First-principles data

With RPBE ΔSCF on r²SCAN+rVV10 geometries, we obtain for a Si atom (bonded to O and 3 C) of intact adsorbed SiMe3(OH) on bare CoSi$_{2}$(111) slab whose topmost trilayer is Si–Co–Si (adsorbate coverage of 0.91 per nm²) (remark: its lab check passed, but had no case like this; the hole is probably overscreened in this small cell) a binding energy of the Si 2p3/2 photoemission line (zero at the Fermi level, calibrated using one measured line) of 101.66 eV and a XPS chemical shift of Si 2p3/2 from the substrate component of 2.16 eV.
With ωB97X-D3(BJ), we obtain for gaseous Mg(OH)(OMe) (name: hydroxo(methoxo)magnesium) a Hirshfeld atomic charge of Mg of 0.80 e, a Hirshfeld charge on the hydroxyl group of -0.39 e and a total Hirshfeld charge of the OCH₃ ligand of -0.41 e.